Calculated properties

Compound, Symmetry, System, measured, Functional, Remark, Result
m-hafnia, -, "neutral vacant hafnium site, calculated in a cell of 24 atoms", "undoped HfO2 (monoclinic, P21/c): band gap 5.7 eV", DFT (r2SCAN), -, calculated largest energy gap near the Fermi level 3.440 eV; calculated energy of the lowest unoccupied state relative to the highest occupied state 0.000 eV
GeSi3O8, #10, "neutral antisite silicon on the germanium sublattice, calculated in a cell of 48 atoms", -, PBE0@PBE, -, calculated largest energy gap near the Fermi level 6.767 eV; calculated energy of the lowest unoccupied state relative to the highest occupied state 6.767 eV
HfPtSe4, #164, "neutral vacant platinum site, 24-atom cell, μ_i = μ_i(pure element)", -, rev-vdW-DF2, -, energy of formation 3.14 eV
InAlN2, #160, -, "Al0.5In0.5N (alloy, wurtzite, P63mc): optical gap 2.56 eV (film, sputtered on sapphire, degenerate n-type 10^20-10^21 cm-3, Burstein-Moss shifted)", HSE06@PBE, -, calculated band gap 1.90 eV
CaCu5, #191, "zirconium incorporated on the calcium sublattice, sublattice concentration 1/6", -, DFT (PBE), -, electronic DOS in a window of about ±0.4 eV centered on the Fermi energy 0.430 states/eV per atom
Ga2AlInO6, #146, -, -, AM05, -, hole effective mass m_h* harmonically averaged over directions 1.574 mₑ
titanium monoselenide, #62, "(001)-oriented surface, film thickness 12.3 Å", -, DFT (r2SCAN), doubtful: it includes the strain energy of another functional's geometry, γ_surf 1.32 J m⁻²
gallium arsenide, -, "(110)-oriented surface, film thickness 10.2 Å", bulk GaAs (F-43m): band gap 1.43 eV (bulk), PBE+D3(BJ), -, "calculated direct gap E_g,dir 0.895 eV"
CrGeTe2, Pnnm, "(001) surface, 8.1 Å film", -, DFT (PBE), doubtful: it includes the strain energy of another functional's geometry, γ_surf 0.34 J m⁻²
stishovite (silica), #136, "(110)-oriented surface, film thickness 11.9 Å", "SiO2 (amorphous): mean surface energy 0.259 J/m² (296 K, surface in air, HF solution calorimetry)", DFT (r2SCAN), -, γ_surf 1.37 J m⁻²
Ta3CN2, #38, "(010)-oriented surface, film thickness 18.3 Å", -, DFT (LDA), -, electronic DOS in a window of about ±0.2 eV centered on the Fermi energy 0.356 states/eV per atom
Pt3NiAl4, #146, "cobalt incorporated on the nickel sublattice, sublattice concentration 1/4", -, DFT (PBEsol), -, unit-cell edge length a 6.807 angstrom; c lattice constant 8.304 angstrom; average distance from the dopant site to its 7 nearest neighbors 2.538 angstrom; relative change in volume per atom -0.076 %
Pb9Cd3SeS5Te6, #8, -, -, DFT (PBEsol), doubtful, electron band mass 0.18 mₑ
olivine lithium manganese arsenate, -, -, -, WC, not the ground state, net magnetization 0.71 μB per atom
copper, -, -, "Poisson's ratio 0.34 (fcc, 298 K), longitudinal speed of sound 5.01 km/s (approximate), transverse speed of sound 2320 m/s (A1 (fcc)), Debye temperature 310 K (fcc, 298 K)", DFT (PBEsol), -, VRH Poisson's ratio 0.342; longitudinal sound velocity v_l (polycrystalline) 5.113 km s⁻¹; aggregate shear-wave velocity V_S 2.508 km s⁻¹; θ_D from elastic constants 373.1 K
SnSi2, #119, "(100)-oriented surface, hydrogen-terminated film, 8.3 Å thick", -, SCAN, -, electron affinity 3.66 eV
Cu2TiCr3S8, R-3m, -, -, SevenNet-0 (machine-learned potential), -, "arithmetic mean of the Voigt and Reuss shear moduli 34.15 GPa; Young's modulus E in the Hill approximation 91.39 GPa; highest zone-center phonon frequency of the computed cell 386.3 cm-1; energy of mixing ΔE_mix (reference states: CuTi2S4 and CuCr2S4, both in space group Fd-3m) -8.798 meV atom⁻¹"
zinc silicon nitride, #156, -, -, PET-OMat-S (machine-learned potential), -, B_0 162 GPa
4H-germanium, -, "(10-10)-oriented surface, hydrogen-terminated film, 6.9 Å thick", -, DFT (LDA), -, electron affinity 3.47 eV
Ag2CO3, P21/m, "neutral O vacancy (3-fold site), 36-atom cell", -, DFT (PBEsol), -, mean outward displacement of first-shell atoms from the defect site -0.302 angstrom; greatest distance moved by any host atom 0.418 angstrom
A15 trimolybdenum silicide, -, "neutral vacant molybdenum site, calculated in a cell of 32 atoms", -, MS2, -, electronic DOS in a window of about ±0.4 eV centered on the Fermi energy 0.497 states/eV per atom
NbWSe2Te2, #187, "neutral vacant selenium site, calculated in a cell of 24 atoms", -, rev-vdW-DF2, doubtful, electronic DOS in a window of about ±0.4 eV centered on the Fermi energy 0.328 states/eV per atom
HfWC, P3m1, -, -, DFT (PBEsol), -, volume 13.8 A^3/atom
PdCd3, Pm-3m, "(111) surface, 4.8 Å film", -, DFT (PBEsol), -, work function 4.31 eV
fcc cobalt, -, "(001)-oriented surface, film thickness 3.5 Å", Co (Fm-3m): mean surface energy 1.95 J/m² (solid at melting point), MACE-MPA-0 (machine-learned potential), -, γ_surf 2.62 J m⁻²
ZrSn2S6, -, sheet, -, DFT (PBEsol), -, ionization energy 6.85 eV
monoclinic zirconium dioxide, -, "(001)-oriented surface, film thickness 10.6 Å", -, HSE06@PBE, -, ionization energy 8.37 eV
InAlP2, #115, -, -, DFT (PBEsol), -, unit-cell edge length a 4.008 angstrom; c lattice constant 5.662 angstrom
CdZn2SSe2, #8, "(010)-oriented surface, film thickness 8.1 Å", -, DFT (LDA), -, ionization energy 6.03 eV
InGa2N3, #36, "(110)-oriented surface, film thickness 9.9 Å", -, PW91, -, "calculated direct gap E_g,dir 1.121 eV"
β-silicon nitride, -, "(0001)-oriented surface, film thickness 5.8 Å", Si3N4 (amorphous): electron affinity 2.1 eV, PW91, -, electron affinity 3.87 eV
tetradymite-type Sb2SeTe2, #166, "two-dimensional crystal, 2L", -, DFT (LDA), -, ionization energy 4.82 eV